Calculated properties

1. RhNiCu6 in P4/mmm: r2SCAN+SOC density of states within about 0.4 eV of the Fermi energy 0.747 states/eV per atom